Relaxed structures from a DFT study of Ta on Si's site at the Si core of the basal 90° Shockley partial in SiC (P63mc)

They can include metastable forms and reference structures, such as a clean host or a free molecule. Learned potentials proposed many of the starting structures, and made any amorphous part.

The defect in the dipole's cell (C448Si447Ta, charge -1), relaxed in r2SCAN:
896
Lattice="19.5304 -20.1947 -1.4829 17.7455 20.1947 1.5496 0 0 12.3107" pbc="T T T"
C 7.015 -2.983 -0.083
C 28.069 -2.62 -0.075
Si 5.338 -2.255 -0.1
C 19.123 -17.966 -0.02
Si 20.915 -17.343 -0.026
C 15.71 -15.405 0.001
C 20.994 -15.448 -0.004
Si 17.477 -14.791 0.002
Si 22.783 -14.824 0
C 17.507 -12.901 0.019
C 22.819 -12.919 0.023
Si 15.738 -12.277 0.021
Si 21.045 -12.284 0.023
Si 26.391 -12.309 0.045
C 10.427 -10.422 0.026
C 15.735 -10.397 0.036
C 21.051 -10.39 0.039
Si 13.961 -9.783 0.036
Si 19.27 -9.759 0.041
Si 24.617 -9.744 0.046
C 8.646 -7.958 0.005
Si 10.418 -7.362 0.038
C 31.813 -5.305 0.039
Si 6.936 -4.857 -0.032
Si 28.155 -4.568 0.026
C 33.763 -2.806 0.005
Si 31.999 -2.127 0
C 26.398 -10.392 0.05
C 13.937 -7.903 0.051
C 19.244 -7.864 0.057
C 24.609 -7.83 0.058
C 29.97 -7.813 0.055
Si 15.692 -7.261 0.059
Si 21.015 -7.23 0.06
Si 26.391 -7.172 0.059
C 10.41 -5.512 0.061
C 15.638 -5.377 0.08
C 20.956 -5.341 0.075
C 26.365 -5.256 0.066
Si 12.136 -4.822 0.082
Si 17.385 -4.728 0.082
Si 22.725 -4.692 0.078
C 12.081 -2.936 0.128
C 17.267 -2.836 0.101
C 22.598 -2.802 0.095
Si 15.474 -2.219 0.116
Si 20.777 -2.186 0.096
Si 26.148 -2.065 0.061
C 15.246 -0.334 0.142
C 20.552 -0.304 0.11
Si 18.756 0.322 0.111
Si 24.012 0.359 0.116
Si 10.319 -2.41 0.154
C 25.765 -0.232 0.152
Si 13.423 0.279 0.192
C 9.896 -0.575 0.451
C 8.311 -0.56 1.102
Si 7.892 -2.394 1.442
C 2.943 -0.318 1.421
C 29.829 -0.001 1.414
Si 4.767 0.293 1.37
C 4.946 2.185 1.434
Si 6.783 2.77 1.44
Si 18.265 -17.327 1.524
C 23.664 -15.469 1.535
C 18.342 -15.436 1.538
Si 14.839 -14.775 1.543
Si 20.12 -14.809 1.539
Si 7.766 -7.356 1.538
C 7.78 -5.499 1.522
C 4.444 -2.878 1.451
Si 2.722 -2.214 1.457
Si 34.69 -2.179 1.543
C 34.917 -0.286 1.52
Si 36.709 0.336 1.519
Si 31.546 0.457 1.495
C 31.642 2.326 1.53
Si 33.398 2.909 1.535
Si 28.165 3.005 1.54
C 6.825 4.679 1.495
Si 10.428 10.449 1.545
C 15.801 12.312 1.534
C 21.101 12.28 1.535
Si 17.586 12.932 1.531
Si 22.872 12.882 1.536
Si 12.241 12.987 1.534
C 17.649 14.824 1.512
C 22.911 14.76 1.513
Si 14.104 15.494 1.513
Si 19.44 15.451 1.505
C 19.566 17.348 1.475
Si 17.824 17.997 1.48
C 14.859 -12.892 1.558
C 20.156 -12.91 1.559
C 25.491 -12.942 1.577
Si 13.091 -12.277 1.559
Si 18.387 -12.28 1.561
Si 23.714 -12.292 1.568
C 13.087 -10.409 1.571
C 18.388 -10.392 1.577
C 23.724 -10.388 1.581
Si 11.311 -9.813 1.568
Si 16.611 -9.766 1.578
Si 21.94 -9.753 1.582
Si 27.29 -9.739 1.592
C 11.299 -7.95 1.577
C 16.583 -7.876 1.595
C 21.921 -7.852 1.596
C 27.292 -7.811 1.597
Si 13.05 -7.302 1.592
Si 18.346 -7.243 1.599
Si 23.699 -7.208 1.599
Si 29.074 -7.152 1.592
C 13.014 -5.427 1.617
C 18.286 -5.357 1.617
C 23.651 -5.313 1.613
C 29.08 -5.203 1.586
Si 9.541 -4.921 1.601
Si 14.747 -4.754 1.624
Si 20.044 -4.714 1.618
Si 25.43 -4.641 1.614
Si 30.925 -4.634 1.573
C 19.919 -2.823 1.634
C 25.325 -2.747 1.635
C 31.061 -2.738 1.551
Si 18.115 -2.202 1.64
Si 23.466 -2.155 1.636
Ta 29.093 -1.872 1.58
Si 21.406 0.334 1.648
C 10.509 2.086 1.646
C 15.931 2.203 1.641
C 21.241 2.227 1.624
C 26.446 2.345 1.604
Si 12.302 2.771 1.643
Si 17.696 2.837 1.627
Si 22.986 2.867 1.617
C 12.236 4.675 1.601
C 17.611 4.727 1.602
C 22.919 4.754 1.596
C 28.181 4.86 1.558
Si 8.629 5.292 1.56
Si 14.02 5.334 1.598
Si 19.378 5.363 1.596
Si 24.667 5.414 1.587
Si 29.948 5.443 1.555
C 8.638 7.224 1.555
C 13.991 7.243 1.575
C 19.337 7.257 1.577
C 24.643 7.29 1.575
C 29.955 7.316 1.568
Si 12.204 7.87 1.568
Si 17.558 7.88 1.574
Si 22.87 7.885 1.574
Si 28.178 7.912 1.569
C 12.205 9.784 1.552
C 17.55 9.771 1.556
C 22.856 9.76 1.56
Si 15.777 10.41 1.551
Si 21.09 10.392 1.554
Si 26.396 10.372 1.565
C 9.558 -3.09 1.665
C 14.645 -2.861 1.653
Si 12.864 -2.261 1.676
C 17.905 -0.317 1.653
C 23.196 -0.282 1.664
Si 16.098 0.309 1.671
Si 26.67 0.458 1.681
C 12.572 -0.378 1.758
Si 10.704 0.185 1.889
Si 7.496 0.207 2.749
C 5.626 -0.36 2.88
Si 28.916 0.535 2.948
Si 6.936 -4.857 3.046
C 7.015 -2.982 2.994
Si 5.338 -2.255 2.977
C 32.313 -0.248 3.046
Si 2.087 0.322 2.97
C 7.689 2.106 2.969
C 2.254 2.215 2.991
Si 4.065 2.828 2.982
Si 5.935 5.336 3.036
C 20.293 14.805 3.048
Si 22.074 15.419 3.043
Si 16.784 15.467 3.048
C 16.913 17.364 3.026
C 19.121 -17.967 3.061
Si 20.914 -17.343 3.054
C 15.698 -15.421 3.078
C 20.993 -15.449 3.075
Si 17.47 -14.8 3.08
Si 22.783 -14.824 3.078
C 17.503 -12.906 3.096
C 22.818 -12.919 3.102
Si 15.737 -12.277 3.099
Si 21.044 -12.285 3.101
Si 26.391 -12.309 3.123
C 10.427 -10.422 3.104
C 15.735 -10.398 3.114
C 21.051 -10.39 3.117
C 26.398 -10.392 3.128
Si 13.961 -9.783 3.114
Si 19.27 -9.759 3.119
Si 24.616 -9.746 3.124
C 8.646 -7.958 3.083
C 13.937 -7.903 3.129
C 19.244 -7.864 3.135
C 24.607 -7.833 3.136
C 29.971 -7.814 3.13
Si 10.418 -7.362 3.116
Si 15.691 -7.261 3.137
Si 21.016 -7.23 3.138
Si 26.389 -7.176 3.139
C 10.41 -5.512 3.138
C 26.361 -5.264 3.15
C 31.814 -5.306 3.112
Si 28.147 -4.579 3.148
C 33.766 -2.808 3.093
Si 32.005 -2.129 3.087
Si 34.086 0.356 3.064
C 34.234 2.249 3.074
C 29.01 2.401 3.074
Si 9.546 2.695 3.138
Si 25.583 2.934 3.141
Si 30.78 2.943 3.072
C 9.53 4.63 3.117
C 14.933 4.712 3.142
C 20.272 4.736 3.138
C 25.55 4.809 3.123
C 30.818 4.818 3.092
Si 11.321 5.301 3.13
Si 16.708 5.354 3.136
Si 22.031 5.374 3.131
Si 27.302 5.454 3.1
C 11.311 7.225 3.109
C 16.669 7.253 3.115
C 21.994 7.262 3.115
C 27.294 7.319 3.107
Si 9.531 7.872 3.094
Si 14.884 7.876 3.111
Si 20.22 7.88 3.113
Si 25.52 7.902 3.111
C 9.536 9.795 3.083
C 14.881 9.776 3.093
C 20.207 9.765 3.096
C 25.51 9.766 3.105
Si 13.105 10.424 3.088
Si 18.439 10.403 3.091
Si 23.738 10.379 3.097
C 13.127 12.335 3.074
C 18.459 12.299 3.072
C 23.739 12.254 3.079
Si 14.921 12.95 3.07
Si 20.236 12.916 3.07
C 14.981 14.845 3.054
C 15.637 -5.377 3.158
C 20.957 -5.341 3.153
Si 12.136 -4.822 3.16
Si 17.384 -4.729 3.16
Si 22.725 -4.692 3.157
C 12.081 -2.936 3.205
C 17.266 -2.837 3.178
C 22.601 -2.801 3.175
C 28.052 -2.646 3.236
Si 10.319 -2.41 3.232
Si 15.474 -2.22 3.193
Si 20.779 -2.188 3.174
Si 26.164 -2.075 3.206
C 15.245 -0.334 3.219
C 20.559 -0.305 3.186
Si 18.759 0.321 3.187
Si 24.054 0.36 3.203
C 13.241 2.172 3.194
C 18.598 2.215 3.168
C 23.866 2.251 3.158
Si 15.015 2.819 3.175
Si 20.353 2.848 3.159
C 25.85 -0.223 3.258
Si 13.422 0.279 3.269
C 9.896 -0.575 3.529
C 8.311 -0.56 4.179
Si 4.768 0.293 4.448
C 4.444 -2.878 4.529
Si 7.892 -2.394 4.52
Si 2.722 -2.214 4.535
C 2.944 -0.318 4.499
C 29.708 -0.202 4.499
C 4.947 2.185 4.512
Si 6.783 2.77 4.518
C 18.027 19.893 4.541
Si 18.255 -17.331 4.601
C 23.664 -15.469 4.613
C 18.336 -15.439 4.616
Si 14.835 -14.78 4.62
Si 20.116 -14.811 4.617
C 14.859 -12.895 4.635
C 20.154 -12.912 4.636
Si 13.091 -12.278 4.637
Si 18.385 -12.283 4.639
Si 23.714 -12.292 4.646
C 13.087 -10.409 4.649
Si 11.311 -9.813 4.646
Si 7.766 -7.356 4.616
C 7.78 -5.499 4.599
C 31.012 -2.757 4.63
Si 34.69 -2.18 4.626
C 34.915 -0.288 4.608
Si 36.707 0.335 4.602
Si 31.465 0.387 4.571
C 31.604 2.278 4.607
Si 33.375 2.885 4.612
Si 28.166 3.015 4.624
C 6.825 4.679 4.573
C 28.181 4.866 4.633
Si 8.63 5.292 4.638
Si 29.95 5.446 4.633
C 8.638 7.224 4.632
C 29.955 7.317 4.646
Si 12.204 7.87 4.646
Si 28.178 7.912 4.647
C 12.206 9.784 4.629
C 17.55 9.771 4.633
C 22.857 9.76 4.638
Si 10.428 10.448 4.621
Si 15.777 10.41 4.629
Si 21.09 10.392 4.632
Si 26.396 10.372 4.643
C 15.801 12.312 4.612
C 21.101 12.28 4.613
Si 17.586 12.932 4.608
Si 22.872 12.882 4.613
Si 12.241 12.986 4.609
C 17.649 14.824 4.59
C 22.911 14.76 4.591
Si 14.106 15.493 4.591
Si 19.44 15.451 4.583
C 19.566 17.348 4.554
Si 17.824 17.997 4.56
C 25.491 -12.942 4.655
C 18.387 -10.394 4.654
C 23.724 -10.388 4.66
Si 16.611 -9.767 4.656
Si 21.94 -9.754 4.66
Si 27.29 -9.741 4.67
C 11.299 -7.95 4.655
C 16.583 -7.877 4.673
C 21.921 -7.852 4.674
C 27.293 -7.815 4.675
Si 13.05 -7.302 4.67
Si 18.346 -7.244 4.677
Si 23.699 -7.208 4.677
Si 29.078 -7.164 4.672
C 13.014 -5.427 4.694
C 18.285 -5.357 4.694
C 23.65 -5.314 4.692
C 29.092 -5.236 4.668
Si 9.541 -4.921 4.679
Si 14.746 -4.754 4.701
Si 20.044 -4.714 4.696
Si 30.927 -4.653 4.652
Si 25.427 -4.642 4.697
C 9.558 -3.09 4.742
C 14.644 -2.861 4.73
C 19.918 -2.823 4.711
C 25.304 -2.75 4.734
Si 18.114 -2.202 4.717
Si 23.46 -2.156 4.722
Si 29.211 -2.045 4.652
C 17.905 -0.317 4.727
C 23.207 -0.28 4.738
Si 16.097 0.309 4.747
Si 21.41 0.335 4.722
C 10.509 2.086 4.724
C 15.931 2.203 4.718
C 21.244 2.227 4.7
C 26.435 2.377 4.692
Si 12.302 2.771 4.72
Si 17.696 2.837 4.703
Si 22.989 2.867 4.693
C 12.236 4.675 4.678
C 17.611 4.727 4.679
C 22.92 4.754 4.672
Si 14.02 5.334 4.675
Si 19.378 5.363 4.673
Si 24.668 5.413 4.661
C 13.991 7.243 4.653
C 19.337 7.257 4.654
C 24.643 7.289 4.651
Si 17.558 7.88 4.651
Si 22.871 7.885 4.651
Si 12.863 -2.261 4.754
C 12.572 -0.378 4.836
Si 26.65 0.522 4.855
Si 10.704 0.185 4.967
Si 7.496 0.206 5.827
C 5.627 -0.361 5.957
Si 2.087 0.322 6.049
Si 28.84 0.538 5.972
C 7.69 2.106 6.047
C 19.116 -17.968 6.136
Si 20.911 -17.344 6.13
Si 6.936 -4.857 6.123
C 7.015 -2.983 6.072
Si 5.339 -2.255 6.055
C 32.271 -0.26 6.124
Si 34.059 0.35 6.141
C 2.254 2.214 6.07
C 29.012 2.392 6.144
Si 4.064 2.828 6.06
Si 5.935 5.336 6.113
Si 14.921 12.949 6.148
Si 20.236 12.916 6.148
C 14.981 14.843 6.132
C 20.293 14.805 6.126
Si 22.074 15.419 6.121
Si 16.784 15.467 6.126
C 16.913 17.363 6.106
C 15.694 -15.424 6.156
C 20.991 -15.45 6.152
Si 17.466 -14.802 6.158
Si 22.782 -14.825 6.155
C 17.502 -12.908 6.174
C 22.818 -12.92 6.179
Si 15.736 -12.279 6.177
Si 21.043 -12.285 6.179
Si 26.391 -12.309 6.201
C 10.428 -10.422 6.182
C 15.735 -10.399 6.191
C 21.051 -10.391 6.195
C 26.399 -10.393 6.206
Si 13.96 -9.783 6.192
Si 19.27 -9.76 6.196
Si 24.618 -9.744 6.202
C 8.646 -7.958 6.161
C 13.937 -7.904 6.207
C 19.244 -7.865 6.213
C 24.612 -7.828 6.213
C 29.973 -7.821 6.211
Si 10.418 -7.363 6.193
Si 15.691 -7.261 6.214
Si 21.015 -7.23 6.215
Si 26.396 -7.17 6.216
C 10.41 -5.512 6.216
C 15.637 -5.377 6.236
C 20.955 -5.341 6.231
C 26.377 -5.252 6.225
C 31.815 -5.313 6.193
Si 12.136 -4.822 6.237
Si 17.384 -4.728 6.237
Si 22.724 -4.692 6.234
Si 28.177 -4.566 6.204
C 33.75 -2.809 6.166
C 28.17 -2.597 6.201
Si 31.979 -2.142 6.164
C 18.597 2.215 6.244
C 34.219 2.242 6.151
C 23.861 2.255 6.238
Si 9.546 2.695 6.215
Si 20.352 2.848 6.235
Si 30.771 2.937 6.15
Si 25.572 2.951 6.229
C 9.53 4.629 6.195
C 14.933 4.712 6.219
C 20.272 4.736 6.214
C 25.546 4.82 6.204
C 30.816 4.814 6.167
Si 11.321 5.301 6.208
Si 16.708 5.354 6.213
Si 22.031 5.375 6.208
Si 27.301 5.455 6.179
C 11.311 7.225 6.186
C 16.67 7.253 6.193
C 21.995 7.263 6.192
C 27.294 7.319 6.185
Si 9.532 7.872 6.171
Si 14.884 7.876 6.189
Si 20.22 7.88 6.19
Si 25.519 7.901 6.188
C 9.537 9.795 6.161
C 14.881 9.775 6.171
C 20.207 9.765 6.173
C 25.51 9.765 6.182
Si 13.104 10.423 6.165
Si 18.439 10.403 6.169
Si 23.738 10.379 6.174
C 13.126 12.335 6.15
C 18.459 12.299 6.15
C 23.739 12.254 6.157
C 12.081 -2.936 6.283
C 17.265 -2.836 6.255
C 22.593 -2.802 6.253
Si 10.319 -2.41 6.31
Si 15.473 -2.22 6.27
Si 20.774 -2.187 6.251
Si 26.202 -2.067 6.261
C 15.245 -0.334 6.296
C 20.554 -0.305 6.257
Si 13.422 0.279 6.347
Si 18.756 0.322 6.261
Si 24.032 0.362 6.292
C 13.241 2.172 6.271
Si 15.015 2.819 6.252
C 25.818 -0.221 6.359
C 9.897 -0.575 6.606
C 8.311 -0.56 7.257
Si 4.769 0.293 7.526
C 4.445 -2.878 7.606
Si 7.892 -2.394 7.597
Si 2.723 -2.215 7.612
C 2.946 -0.319 7.576
C 29.624 -0.183 7.57
Si 31.414 0.386 7.644
C 4.947 2.184 7.59
Si 6.784 2.769 7.596
C 19.566 17.348 7.632
Si 17.824 17.996 7.639
C 18.028 19.892 7.62
Si 18.253 -17.332 7.677
C 23.664 -15.469 7.69
C 18.335 -15.44 7.693
Si 14.833 -14.781 7.698
Si 20.116 -14.811 7.694
C 14.858 -12.896 7.713
C 20.154 -12.912 7.714
C 25.491 -12.942 7.732
Si 13.09 -12.279 7.715
Si 18.384 -12.283 7.716
Si 23.715 -12.292 7.723
C 13.087 -10.41 7.727
C 18.387 -10.395 7.732
C 23.725 -10.387 7.737
Si 11.311 -9.814 7.724
Si 16.611 -9.767 7.733
Si 21.941 -9.753 7.737
Si 27.291 -9.74 7.748
C 11.299 -7.95 7.733
Si 7.766 -7.357 7.694
Si 13.05 -7.302 7.748
Si 29.078 -7.162 7.748
C 7.78 -5.499 7.677
C 29.091 -5.231 7.741
Si 30.925 -4.651 7.73
C 31.005 -2.753 7.71
Si 34.681 -2.182 7.7
Si 29.206 -2.032 7.697
C 34.902 -0.29 7.679
Si 36.7 0.334 7.677
C 31.593 2.275 7.685
Si 33.364 2.881 7.691
Si 28.166 3.001 7.702
C 6.825 4.679 7.65
C 28.18 4.858 7.71
Si 8.63 5.291 7.716
Si 24.664 5.419 7.741
Si 29.948 5.441 7.711
C 8.638 7.224 7.71
C 13.991 7.242 7.731
C 19.338 7.257 7.731
C 24.642 7.293 7.729
C 29.954 7.314 7.723
Si 12.205 7.869 7.723
Si 17.559 7.879 7.729
Si 22.869 7.887 7.729
Si 28.179 7.912 7.724
C 12.207 9.783 7.706
C 17.55 9.771 7.711
C 22.856 9.761 7.715
Si 10.429 10.445 7.7
Si 15.777 10.41 7.707
Si 21.09 10.392 7.709
Si 26.396 10.371 7.721
C 15.801 12.311 7.689
C 21.101 12.28 7.69
Si 17.586 12.932 7.686
Si 22.872 12.882 7.691
Si 12.242 12.981 7.689
C 17.649 14.824 7.668
C 22.911 14.76 7.668
Si 14.104 15.49 7.669
Si 19.44 15.451 7.661
C 16.583 -7.877 7.75
C 21.922 -7.851 7.751
C 27.294 -7.814 7.752
Si 18.346 -7.244 7.754
Si 23.701 -7.206 7.754
C 13.014 -5.427 7.772
C 18.284 -5.357 7.772
C 23.654 -5.311 7.768
Si 9.541 -4.921 7.757
Si 14.747 -4.754 7.779
Si 20.042 -4.714 7.773
Si 25.435 -4.64 7.769
C 9.558 -3.09 7.82
C 14.645 -2.861 7.808
C 19.913 -2.822 7.787
C 25.329 -2.749 7.79
Si 12.864 -2.261 7.831
Si 18.112 -2.201 7.794
Si 23.463 -2.154 7.79
C 17.903 -0.316 7.803
C 23.177 -0.282 7.812
Si 16.096 0.309 7.824
Si 21.394 0.335 7.797
C 10.509 2.086 7.802
C 15.931 2.203 7.795
C 21.237 2.228 7.777
C 26.427 2.377 7.77
Si 12.302 2.771 7.798
Si 17.695 2.837 7.781
Si 22.981 2.87 7.773
C 12.236 4.675 7.756
C 17.611 4.727 7.756
C 22.917 4.757 7.75
Si 14.02 5.334 7.753
Si 19.378 5.363 7.75
C 12.573 -0.378 7.914
Si 10.704 0.185 8.045
Si 26.604 0.517 7.956
Si 7.497 0.206 8.905
C 5.628 -0.361 9.035
C 7.015 -2.983 9.15
Si 5.339 -2.255 9.133
Si 2.088 0.321 9.124
Si 28.784 0.533 9.11
C 7.69 2.106 9.124
C 2.254 2.214 9.145
Si 4.064 2.828 9.137
C 19.12 -17.967 9.211
Si 20.913 -17.343 9.206
C 15.696 -15.423 9.234
C 20.993 -15.449 9.228
Si 17.468 -14.801 9.235
Si 22.783 -14.825 9.232
C 8.646 -7.958 9.238
Si 6.936 -4.857 9.201
C 33.747 -2.807 9.244
C 28.162 -2.587 9.246
Si 31.974 -2.141 9.238
C 32.251 -0.258 9.191
Si 34.047 0.351 9.211
C 34.216 2.242 9.227
C 29.006 2.39 9.229
Si 30.764 2.932 9.231
C 30.815 4.811 9.246
Si 5.935 5.336 9.191
Si 9.532 7.871 9.249
C 9.537 9.793 9.239
C 14.882 9.775 9.249
Si 13.105 10.422 9.244
Si 18.439 10.402 9.247
C 13.128 12.332 9.23
C 18.459 12.298 9.228
C 23.739 12.254 9.235
Si 14.921 12.948 9.226
Si 20.236 12.915 9.225
C 14.98 14.843 9.21
C 20.293 14.805 9.204
Si 22.074 15.419 9.199
Si 16.783 15.467 9.203
C 16.908 17.364 9.182
C 17.502 -12.907 9.252
C 22.818 -12.919 9.256
Si 15.737 -12.278 9.254
Si 21.044 -12.285 9.255
Si 26.391 -12.309 9.278
C 10.427 -10.423 9.26
C 15.735 -10.398 9.269
C 21.051 -10.39 9.272
C 26.399 -10.392 9.283
Si 13.96 -9.783 9.269
Si 19.27 -9.76 9.273
Si 24.618 -9.743 9.279
C 13.937 -7.904 9.285
C 19.244 -7.864 9.289
C 24.612 -7.828 9.291
C 29.973 -7.82 9.287
Si 10.418 -7.362 9.271
Si 15.691 -7.261 9.292
Si 21.015 -7.23 9.292
Si 26.396 -7.169 9.293
C 10.41 -5.512 9.294
C 15.637 -5.377 9.313
C 20.955 -5.341 9.308
C 26.376 -5.251 9.301
C 31.815 -5.312 9.271
Si 12.136 -4.822 9.315
Si 17.384 -4.728 9.315
Si 22.723 -4.692 9.309
Si 28.174 -4.559 9.276
C 17.266 -2.836 9.334
C 22.59 -2.802 9.321
Si 15.474 -2.219 9.348
Si 20.772 -2.186 9.325
Si 26.189 -2.062 9.329
C 20.546 -0.304 9.335
Si 18.752 0.322 9.339
C 13.241 2.172 9.349
C 18.595 2.215 9.322
C 23.851 2.256 9.314
Si 9.546 2.695 9.293
Si 15.015 2.819 9.33
Si 20.35 2.849 9.314
Si 25.564 2.955 9.307
C 9.53 4.629 9.273
C 14.933 4.712 9.297
C 20.271 4.736 9.292
C 25.543 4.823 9.281
Si 11.321 5.3 9.286
Si 16.708 5.354 9.291
Si 22.03 5.376 9.287
Si 27.3 5.453 9.256
C 11.311 7.224 9.264
C 16.67 7.253 9.271
C 21.994 7.264 9.27
C 27.294 7.318 9.261
Si 14.885 7.875 9.267
Si 20.22 7.88 9.268
Si 25.519 7.901 9.267
C 20.207 9.765 9.251
C 25.51 9.765 9.26
Si 23.738 10.379 9.252
C 12.081 -2.936 9.361
Si 10.319 -2.41 9.387
C 15.246 -0.334 9.374
C 25.75 -0.232 9.42
Si 13.423 0.279 9.425
Si 23.998 0.36 9.363
C 9.897 -0.575 9.684
C 8.311 -0.56 10.335
Si 4.768 0.293 10.603
C 4.445 -2.878 10.684
Si 7.892 -2.394 10.675
Si 2.722 -2.214 10.69
Si 29.206 -2.026 10.749
C 2.944 -0.318 10.653
C 34.91 -0.288 10.744
C 29.655 -0.186 10.671
Si 36.704 0.335 10.748
Si 31.43 0.386 10.734
C 4.947 2.185 10.667
Si 6.783 2.77 10.673
C 6.825 4.679 10.728
C 17.649 14.824 10.745
C 22.911 14.76 10.746
Si 14.102 15.491 10.746
Si 19.44 15.451 10.738
C 19.566 17.348 10.708
Si 17.824 17.996 10.713
C 18.028 19.892 10.692
Si 18.263 -17.328 10.753
C 23.664 -15.469 10.767
C 18.341 -15.436 10.77
Si 14.837 -14.776 10.776
Si 20.119 -14.809 10.771
C 14.859 -12.893 10.79
C 20.156 -12.911 10.791
C 25.491 -12.942 10.81
Si 13.09 -12.278 10.792
Si 18.386 -12.28 10.793
Si 23.715 -12.292 10.8
C 13.087 -10.409 10.805
C 18.388 -10.393 10.809
C 23.724 -10.387 10.814
Si 11.311 -9.813 10.801
Si 16.611 -9.766 10.811
Si 21.94 -9.753 10.814
Si 27.29 -9.74 10.825
C 11.299 -7.95 10.81
C 16.583 -7.876 10.828
C 21.921 -7.852 10.829
C 27.293 -7.813 10.83
Si 7.766 -7.357 10.771
Si 13.05 -7.302 10.825
Si 18.346 -7.243 10.831
Si 23.698 -7.208 10.831
Si 29.078 -7.161 10.823
C 7.78 -5.499 10.755
C 13.014 -5.427 10.85
C 18.285 -5.356 10.849
C 23.648 -5.315 10.844
C 29.091 -5.23 10.813
Si 9.541 -4.921 10.834
Si 25.425 -4.643 10.842
Si 30.925 -4.649 10.808
C 25.294 -2.756 10.847
C 31.006 -2.751 10.789
Si 34.688 -2.18 10.773
C 31.598 2.277 10.765
C 26.421 2.379 10.839
Si 33.368 2.882 10.769
Si 28.157 3.004 10.777
C 12.236 4.675 10.834
C 17.611 4.727 10.834
C 22.917 4.756 10.829
C 28.178 4.862 10.788
Si 8.63 5.291 10.793
Si 14.02 5.334 10.831
Si 19.378 5.363 10.829
Si 24.666 5.415 10.822
Si 29.947 5.442 10.788
C 8.638 7.224 10.788
C 13.991 7.242 10.809
C 19.338 7.257 10.81
C 24.642 7.291 10.809
C 29.954 7.315 10.801
Si 12.205 7.869 10.801
Si 17.558 7.879 10.807
Si 22.87 7.886 10.807
Si 28.178 7.911 10.802
C 12.206 9.783 10.785
C 17.55 9.771 10.789
C 22.856 9.76 10.793
Si 10.429 10.445 10.777
Si 15.777 10.41 10.785
Si 21.09 10.392 10.787
Si 26.396 10.372 10.799
C 15.801 12.311 10.767
C 21.101 12.28 10.768
Si 17.586 12.932 10.764
Si 22.872 12.882 10.769
Si 12.242 12.982 10.766
Si 14.747 -4.754 10.857
Si 20.044 -4.713 10.851
C 9.558 -3.09 10.898
C 14.645 -2.861 10.886
C 19.918 -2.822 10.866
Si 12.864 -2.261 10.909
Si 18.114 -2.201 10.873
Si 23.449 -2.154 10.86
C 17.904 -0.316 10.884
C 23.16 -0.283 10.892
Si 16.097 0.309 10.903
Si 21.387 0.335 10.877
C 10.509 2.086 10.879
C 15.931 2.203 10.873
C 21.236 2.228 10.856
Si 12.302 2.771 10.876
Si 17.695 2.837 10.86
Si 22.981 2.87 10.851
C 12.573 -0.378 10.991
Si 26.613 0.505 10.953
Si 10.704 0.185 11.122
Si 7.496 0.207 11.982
C 5.627 -0.361 12.113
Si 2.087 0.322 12.201
Si 28.822 0.537 12.194
C 7.689 2.106 12.202
C 2.254 2.215 12.223
Si 4.065 2.828 12.214
C 32.305 -0.249 12.264
Si 34.08 0.355 12.284
C 34.232 2.248 12.303
C 29.007 2.404 12.302
Si 30.772 2.94 12.307
C 30.817 4.818 12.323
Si 5.935 5.336 12.268
Si 27.301 5.452 12.334
C 11.311 7.225 12.342
C 16.67 7.253 12.349
C 21.994 7.263 12.349
C 27.294 7.317 12.34
Si 9.532 7.872 12.327
Si 14.884 7.876 12.345
Si 20.22 7.88 12.346
Si 25.52 7.901 12.345
C 9.537 9.795 12.317
C 14.881 9.775 12.326
C 20.207 9.765 12.329
C 25.51 9.765 12.338
Si 13.104 10.423 12.322
Si 18.439 10.403 12.324
Si 23.738 10.379 12.33
C 13.126 12.335 12.308
C 18.459 12.298 12.306
C 23.739 12.254 12.312
Si 14.921 12.949 12.304
Si 20.236 12.916 12.303
C 14.98 14.844 12.287
C 20.293 14.805 12.281
Si 22.074 15.419 12.276
Si 16.784 15.467 12.281
C 16.912 17.363 12.257
C 13.241 2.172 12.427
C 18.596 2.215 12.401
C 23.856 2.253 12.391
Si 9.546 2.695 12.371
Si 15.015 2.819 12.408
Si 20.351 2.848 12.393
Si 25.573 2.939 12.38
C 9.53 4.629 12.35
C 14.933 4.712 12.375
C 20.271 4.736 12.371
C 25.547 4.813 12.363
Si 11.321 5.301 12.363
Si 16.708 5.354 12.369
Si 22.03 5.375 12.366
C 18.026 19.893 13.769
